Calculated properties

Mo((CH₃)₃CN)2(N(CH₃)₂)2* → Mo((CH₃)₃CN)2(N(CH₃)₂)* + N(CH₃)₂* on Mo(110) at an Al precoverage of 14.3 nm⁻², 1.75 nm² surface supercell by harmonic transition-state theory on RPBE//rev-vdW-DF2 (remark: may be too fast, as any rise to the separated fragments isn't counted; the reactant is unbound in this method, so this means little) => log10 of the forward rate constant in s⁻¹ (200 °C) 11.6, log10 of the forward rate constant in s⁻¹ (300 °C) 11.8, log10 of the forward rate constant in s⁻¹ (400 °C) 11.9
Ru(C₆H₆)_ads → Ru_ads + C₆H₆_ads step on the Al/Ru-terminated RuAl(110) surface by harmonic transition-state theory on RPBE//rev-vdW-DF2 => log10 of the forward rate constant in s⁻¹ (200 °C) -5.0, log10 of the forward rate constant in s⁻¹ (300 °C) -2.1, log10 of the forward rate constant in s⁻¹ (400 °C) 0.0, log10 of the backward rate constant in s⁻¹ (300 °C, per site at unit coverages) 8.0
reaction Ru(Me-amd)2(CO)2* + O* → Ru(Me-amd)(CO)2* + CH3NC(CH3)(O)NCH3* on Ru(0001) precovered with 7.5 O per nm², 1.59 nm² cell, Me-amd: N,N'-dimethylacetamidinate by harmonic transition-state theory on RPBE//rev-vdW-DF2 (remark: the barrier may be far too high, as the path may not begin at the reactant's lowest pose; the barrier may be too low, as DFT didn't follow the whole path; a lower path may have been missed; only an estimate, as no saddle converged; may be too fast, as any rise to the separated fragments isn't counted) => log10 of the forward rate constant in s⁻¹ (200 °C, per site at unit coverages) -15.2, log10 of the forward rate constant in s⁻¹ (300 °C, per site at unit coverages) -9.6, log10 of the forward rate constant in s⁻¹ (400 °C, per site at unit coverages) -5.6
the reaction CH2C(C)NH2* → CHC(C)NH2* + H* on Co/Si-terminated CoSi2(110) by harmonic transition-state theory on RPBE//rev-vdW-DF2 => log10 of the forward rate constant in s⁻¹ (200 °C) 11.5, log10 of the forward rate constant in s⁻¹ (300 °C) 12.0, log10 of the forward rate constant in s⁻¹ (400 °C) 12.3, log10 of the backward rate constant in s⁻¹ (300 °C, per site at unit coverages) 9.4
surface reaction Mo(PF₃)₆* → Mo(PF₃)₅* + PF₃* over Si-terminated tetragonal MoSi₂(112) pre-covered by 3.6 I atoms per square nanometre, 1.65 nm² surface supercell by harmonic transition-state theory on optB88-vdW//rev-vdW-DF2 (remark: the same calculation in rev-vdW-DF2 missed its lab check on clean surfaces' barriers; the surface itself rearranges; only an estimate, as no saddle converged; may be too fast, as any rise to the separated fragments isn't counted) => log10 of the forward rate constant in s⁻¹ (200 °C) -19.2, log10 of the forward rate constant in s⁻¹ (300 °C) -14.1, log10 of the forward rate constant in s⁻¹ (400 °C) -10.4, log10 of the reaction probability per collision from the gas (300 °C, if the layer doesn't block it) -24.0
reaction AlCl₃* + CuCl* → AlCl₄* + Cu* on Al/Cu-terminated θ-CuAl₂(101) by harmonic transition-state theory on r2SCAN+rVV10//rev-vdW-DF2 (remark: the same calculation in rev-vdW-DF2 missed its lab check on barriers) => log10 of the forward rate constant in s⁻¹ (200 °C, per site at unit coverages) 4.7, log10 of the forward rate constant in s⁻¹ (300 °C, per site at unit coverages) 6.0, log10 of the forward rate constant in s⁻¹ (400 °C, per site at unit coverages) 6.9, log10 of the backward rate constant in s⁻¹ (300 °C, per site at unit coverages) 11.2
the reaction OCHCC(O)O* → CC(O)O* + HCO* on Ir(100) by harmonic transition-state theory on RPBE//rev-vdW-DF2 => log10 of the forward rate constant in s⁻¹ (200 °C) 3.1, log10 of the forward rate constant in s⁻¹ (300 °C) 4.9, log10 of the forward rate constant in s⁻¹ (400 °C) 6.1, log10 of the backward rate constant in s⁻¹ (300 °C, per site at unit coverages) 3.5
decomposition of AlH(CH₃)₂* to Al(CH₃)₂* + H* over Al/Ni-terminated NiAl(110) in the presence of coadsorbed CH₃ (7.5 nm⁻²), 0.94 nm² surface supercell by harmonic transition-state theory on r2SCAN+rVV10//rev-vdW-DF2 (remark: the same calculation in rev-vdW-DF2 missed its lab check on clean surfaces' barriers; the layer rearranges into a lower form than its reference; an adsorbed state may be short-lived; the layer has a lower arrangement that the search missed; counts from the reactant's rearranged layer; the top may be too high, as its layer is in a higher form than the reactant's) => log10 of the forward rate constant in s⁻¹ (200 °C) 10.8, log10 of the forward rate constant in s⁻¹ (300 °C) 11.2, log10 of the forward rate constant in s⁻¹ (400 °C) 11.5
Hf(NH)Cl₃* + H* → Hf(NH)Cl₂* + HCl* on HfN(100) (Hf/N termination) by harmonic transition-state theory on r2SCAN+rVV10//rev-vdW-DF2 (remark: the same calculation in rev-vdW-DF2 missed its lab check on barriers; freeing the products takes more than this barrier; the path's real top is probably higher; only an estimate, as no saddle converged; a reactant or product has no intact minimum) => log10 of the forward rate constant in s⁻¹ (200 °C, per site at unit coverages) -22.9, log10 of the forward rate constant in s⁻¹ (300 °C, per site at unit coverages) -16.4, log10 of the forward rate constant in s⁻¹ (400 °C, per site at unit coverages) -11.8
elementary step HCOOH* → COOH* + H* on Rh(111) precovered with 1.3 cyclopentadienyl groups per nm², 1.57 nm² surface supercell by harmonic transition-state theory on RPBE//rev-vdW-DF2 => log10 of the forward rate constant in s⁻¹ (200 °C) 6.6, log10 of the forward rate constant in s⁻¹ (300 °C) 7.6, log10 of the forward rate constant in s⁻¹ (400 °C) 8.4, log10 of the backward rate constant in s⁻¹ (300 °C, per site at unit coverages) 3.3
the reaction Ti(N(CH3)2)2(Cp)* → Ti(N(CH3)2)(Cp)* + N(CH3)2* on Si/Ti-terminated C54-TiSi2(131) (axes a < b < c) by harmonic transition-state theory on optB88-vdW//rev-vdW-DF2 (remark: the same calculation in rev-vdW-DF2 missed its lab check on barriers; no saddle was found on the path) => log10 of the forward rate constant in s⁻¹ (200 °C) 13.0, log10 of the forward rate constant in s⁻¹ (300 °C) 13.1, log10 of the forward rate constant in s⁻¹ (400 °C) 13.1, log10 of the backward rate constant in s⁻¹ (300 °C, per site at unit coverages) 5.9
the reaction CCC* → C2* + C* on Al/Cu-terminated η2-CuAl(001) (axes b < c < a) by harmonic transition-state theory on r2SCAN+rVV10//rev-vdW-DF2 (remark: the same calculation in rev-vdW-DF2 missed its lab check on barriers) => log10 of the forward rate constant in s⁻¹ (200 °C) 1.6, log10 of the forward rate constant in s⁻¹ (300 °C) 3.6, log10 of the forward rate constant in s⁻¹ (400 °C) 5.1, log10 of the backward rate constant in s⁻¹ (300 °C, per site at unit coverages) 2.3
reaction Ni(tmeda)Cl2* → NiCl2* + tmeda* on Ni/Si-terminated NiSi(010) (axes b < a < c), tmeda: tetramethylethylenediamine by harmonic transition-state theory on rev-vdW-DF2 (remark: this method missed its lab check on barriers; the surface itself rearranges; it probably has a faster way to split; further bonds break past the saddle) => log10 of the forward rate constant in s⁻¹ (200 °C) 5.2, log10 of the forward rate constant in s⁻¹ (300 °C) 6.9, log10 of the forward rate constant in s⁻¹ (400 °C) 8.1, log10 of the backward rate constant in s⁻¹ (300 °C, per site at unit coverages) 3.8, log10 of the reaction probability per collision from the gas (300 °C) 0.0
decomposition of SiH₄* to SiH₃* + H* over Co/Si-terminated CoSi(100) in the presence of coadsorbed CH₂CHCH₂ (3.4 nm⁻²), 1.17 nm² surface supercell by harmonic transition-state theory on optB88-vdW//rev-vdW-DF2 (remark: the same calculation in rev-vdW-DF2 missed its lab check on clean surfaces' barriers; the layer rearranges into a higher form than its reference, and a lower one may exist; it may split as it lands) => log10 of the forward rate constant in s⁻¹ (200 °C) 11.8, log10 of the forward rate constant in s⁻¹ (300 °C) 12.0, log10 of the forward rate constant in s⁻¹ (400 °C) 12.2
Br loss from MoBr₄* to give MoBr₃* and Br* on the Si-terminated (110) facet of Mo₃Si already carrying 8.9 Si adatoms per nm², 1.35 nm² surface supercell by harmonic transition-state theory on optB88-vdW//rev-vdW-DF2 (remark: the same calculation in rev-vdW-DF2 missed its lab check on clean surfaces' barriers; an adsorbed state may be short-lived; the saddle has no imaginary mode on a rigid slab; may be too fast, as any rise to the separated fragments isn't counted) => log10 of the forward rate constant in s⁻¹ (200 °C) 12.3, log10 of the forward rate constant in s⁻¹ (300 °C) 12.3, log10 of the forward rate constant in s⁻¹ (400 °C) 12.3
surface reaction SiCH₃* + H* → CH₄* + Si* on the Pt(111) surface by harmonic transition-state theory on optB88-vdW//rev-vdW-DF2 (remark: the same calculation in rev-vdW-DF2 missed its lab check on barriers) => log10 of the forward rate constant in s⁻¹ (200 °C, per site at unit coverages) -10.2, log10 of the forward rate constant in s⁻¹ (300 °C, per site at unit coverages) -6.1, log10 of the forward rate constant in s⁻¹ (400 °C, per site at unit coverages) -3.3, log10 of the backward rate constant in s⁻¹ (300 °C, per site at unit coverages) -1.5
splitting of Pt(CO)* into Pt* and CO* on Si-terminated PtSi(011), indexed with b < a < c, precovered by 15.8 Si per square nanometre, 1.58 nm² surface supercell by harmonic transition-state theory on r2SCAN+rVV10//rev-vdW-DF2 (remark: the same calculation in rev-vdW-DF2 missed its lab check on clean surfaces' barriers; the surface itself rearranges; the search may have missed a lower arrangement of the layer) => log10 of the forward rate constant in s⁻¹ (200 °C) -1.8, log10 of the forward rate constant in s⁻¹ (300 °C) 1.0, log10 of the forward rate constant in s⁻¹ (400 °C) 2.9, log10 of the backward rate constant in s⁻¹ (300 °C, per site at unit coverages) 6.6
decomposition of RhCl(CO)₂* to RhCl(CO)* + CO* on CH₃CH(CH₂)CH₃-covered Al/Rh-terminated RhAl(110) at 3.0 CH₃CH(CH₂)CH₃/nm², 1.01 nm² surface supercell by harmonic transition-state theory on RPBE//rev-vdW-DF2 (remark: may be too fast, as any rise to the separated fragments isn't counted) => log10 of the forward rate constant in s⁻¹ (200 °C) 10.3, log10 of the forward rate constant in s⁻¹ (300 °C) 10.8, log10 of the forward rate constant in s⁻¹ (400 °C) 11.2, log10 of the reaction probability per collision from the gas (300 °C, if the layer doesn't block it) -1.8
AlH₃Cl_ads → AlH₃_ads + Cl_ads on aluminum-terminated Ni₂Al₃(10-11) by harmonic transition-state theory on rev-vdW-DF2 (remark: this method missed its lab check on barriers) => log10 of the forward rate constant in s⁻¹ (200 °C) 9.7, log10 of the forward rate constant in s⁻¹ (300 °C) 10.2, log10 of the forward rate constant in s⁻¹ (400 °C) 10.6, log10 of the backward rate constant in s⁻¹ (300 °C, per site at unit coverages) 8.1
WO₂Cl₂* → WO₂Cl* + Cl* on O-precovered, Si-terminated tetragonal WSi₂(112) (12.9 O/nm²), 1.24 nm² surface supercell by harmonic transition-state theory on rev-vdW-DF2 (remark: this method missed its lab check on clean surfaces' barriers; the surface itself rearranges; an adsorbed state may be short-lived; it may split as it lands; may include a further rebuilding of the surface) => log10 of the forward rate constant in s⁻¹ (200 °C) 0.3, log10 of the forward rate constant in s⁻¹ (300 °C) 2.4, log10 of the forward rate constant in s⁻¹ (400 °C) 3.8
dissociative loss of I from Al(N(CH₃)₂)3I* to Al(N(CH₃)₂)3* + I* on Al-terminated ZrAl₃(110) of D0₂₃ type by harmonic transition-state theory on optB88-vdW//rev-vdW-DF2 (remark: the same calculation in rev-vdW-DF2 missed its lab check on barriers) => log10 of the forward rate constant in s⁻¹ (200 °C) 6.2, log10 of the forward rate constant in s⁻¹ (300 °C) 7.4, log10 of the forward rate constant in s⁻¹ (400 °C) 8.1, log10 of the backward rate constant in s⁻¹ (300 °C, per site at unit coverages) 2.1
the reaction Sc(Me-amd)Cp2* → Sc(Me-amd)(Cp)* + (Cp)* on Al/Sc-terminated Al3Sc(111) precovered with 3.4 C2H5 per nm², 2.03 nm² cell, Me-amd: N,N'-dimethylacetamidinate by harmonic transition-state theory on r2SCAN+rVV10//rev-vdW-DF2 (remark: the same calculation in rev-vdW-DF2 missed its lab check on clean surfaces' barriers; may be too fast, as any rise to the separated fragments isn't counted) => log10 of the forward rate constant in s⁻¹ (200 °C) -0.6, log10 of the forward rate constant in s⁻¹ (300 °C) 1.6, log10 of the forward rate constant in s⁻¹ (400 °C) 3.1
reaction Ti(CH2)(CH3)Cp2* → Ti(CH3)Cp2* + CH2* on Si-terminated TiSi(210) (axes b < c < a) by harmonic transition-state theory on optB88-vdW//rev-vdW-DF2 (remark: the same calculation in rev-vdW-DF2 missed its lab check on barriers) => log10 of the forward rate constant in s⁻¹ (200 °C) 5.0, log10 of the forward rate constant in s⁻¹ (300 °C) 6.5, log10 of the forward rate constant in s⁻¹ (400 °C) 7.5, log10 of the backward rate constant in s⁻¹ (300 °C, per site at unit coverages) 5.0
reaction Mo((CH3)3CN)2(N(CH3)2)2* → Mo((CH3)3CN)(N(CH3)2)2* + (CH3)3CN* on Si-terminated Mo5Si3(110) by harmonic transition-state theory on optB88-vdW//rev-vdW-DF2 (remark: the same calculation in rev-vdW-DF2 missed its lab check on barriers) => log10 of the forward rate constant in s⁻¹ (200 °C) -0.4, log10 of the forward rate constant in s⁻¹ (300 °C) 1.5, log10 of the forward rate constant in s⁻¹ (400 °C) 2.9, log10 of the backward rate constant in s⁻¹ (300 °C, per site at unit coverages) -10.7, log10 of the reaction probability per collision from the gas (300 °C) -0.8